First-principles data

GGA-PBE predicts that Mn2RbKF6 [Fm-3m, cubic] (remark: not the ground state; doubtful) has a B0 of 59 GPa. LDA gives CSi3 [C2/m] an average DOS within approximately ±0.4 eV of the Fermi level of 0.161 states/eV per atom. GGA-PBE gives ScYN2 [C2/m, monoclinic] a min. internuclear distance of 2.265 Å. r2SCAN+D3(BJ) predicts that SnHfS3Se [P3m1, trigonal] has a unit-cell parameter a of 3.671 Å and a c-axis lattice parameter of 11.96 Å. PBE+D3(BJ) predicts that a (100)-oriented rutile GeO2 surface (8.9 Å thin film) has a conduction band minimum below the vacuum level of 6.14 eV. GGA-PBE gives a neutral W vacancy in HfZrW4 [F-43m] (24-atom cell, from the pure elements) a formation energy E_f of 4.06 eV. GGA-PBE gives TiHf2CN2 [P3m1, trigonal] a unit-cell parameter a of 3.190 Å and a c-axis lattice parameter of 7.722 Å. PBE+D3(BJ) predicts that InGa3O6 [R3] (remark: doubtful: it includes the strain energy of another functional's geometry) has a heat of formation of -1.77 eV/atom. PBE+D3(BJ) gives a bismuth-for-tellurium substitution in HfWS2Te2 [P-6m2, hexagonal] (site fraction 1/8) a unit-cell parameter a of 3.480 Å, a c-axis lattice parameter of 12.88 Å, a mean dopant-site bond length (CN = 3) of 2.923 Å and a relative change in volume per atom of -0.216 %. optB88-vdW predicts that a (0001)-oriented C40 TaGe2 surface (6.8 Å thin film) (remark: doubtful: it includes the strain energy of another functional's geometry) has a specific surface energy of 1.79 J m-2. GGA-PBEsol predicts that a (110)-oriented PdHf2 surface [I4/mmm, tetragonal] (9.2 Å thin film) has a work function Φ of 3.98 eV. GGA-PBEsol gives BiY3O4SeS [Amm2, orthorhombic] (remark: doubtful: the cell and its end members may not have kept one structure) an energy of mixing ΔE_mix (reference states: Y3BiO4Se2 and Y3BiO4S2, both in space group Amm2) of 2.814 meV atom⁻¹.